Computed values

Task: estimate the Boltzmann equation in r2SCAN result for ScInF6 (space group R-3) (temperature: 100).
Answer: directionally averaged lattice thermal conductivity κ_L at 100 K from the r2SCAN phonon BTE 11.23 W/m-K, 100 K lattice thermal conductivity (LTC) in the lowest-κ direction from r2SCAN Boltzmann transport calculations 9.43 W/m-K, κ_L,max/κ_L,min at 100 K (r2SCAN, BTE) 1.57, mean relative phonon linewidth at 100 K (BTE, r2SCAN) 1.01 % and r2SCAN BTE coherent share of κ_lat at 100 K 1.04 %

Q: What does Boltzmann equation in r2SCAN+rVV10 give for α-Bi2O3 (space group P21/c) (temperature: 100, grain: 2)?
A: The directionally averaged lattice thermal conductivity κ_L at 100 K from the r2SCAN phonon BTE is 6.55 W/m-K, the 100 K lattice thermal conductivity (LTC) in the lowest-κ direction from r2SCAN Boltzmann transport calculations is 5.09 W/m-K, the κ_L,max/κ_L,min at 100 K (r2SCAN, BTE) is 1.57, the mean relative phonon linewidth at 100 K (BTE, r2SCAN) is 0.88 %, the r2SCAN BTE coherent share of κ_lat at 100 K is 1.71 % and the κ_l,avg at T = 100 K and grain size d = 2 nm from r²SCAN Boltzmann transport calculations is 0.623 W/m-K.

Q: What does Boltzmann equation in r2SCAN give for Ba4Ta2O9 (space group P321) (temperature: 100)?
A: The directionally averaged lattice thermal conductivity κ_L at 100 K from the r2SCAN phonon BTE is 3.95 W/m-K, the 100 K lattice thermal conductivity (LTC) in the lowest-κ direction from r2SCAN Boltzmann transport calculations is 3.79 W/m-K, the κ_L,max/κ_L,min at 100 K (r2SCAN, BTE) is 1.13, the mean relative phonon linewidth at 100 K (BTE, r2SCAN) is 0.93 % and the r2SCAN BTE coherent share of κ_lat at 100 K is 4.89 %.